First-principles data

r2SCAN gives CuRh6Sc5 (Immm, No. 71) a shear modulus of elasticity of 60.0 GPa, an elastic modulus of 159 GPa, a Poisson's ratio (μ) of 0.33, a D_calc of 7.94 g/cm^3, an incompressibility K of 155 GPa and a universal anisotropic index of 0.02.
r²SCAN+rVV10 predicts that As3AuSn4 (R3m, No. 160) has a PDOS(EF) of gold 5d orbitals per eV per atom of Au of 0.084, a PDOS(EF) of tin 5s orbitals per eV per atom of Sn of 0.066, a PDOS(EF) of tin 5p orbitals per eV per atom of Sn of 0.22, a PDOS(EF) of arsenic 4s orbitals per eV per atom of As of 0.045 and a PDOS(EF) of arsenic 4p orbitals per eV per atom of As of 0.11.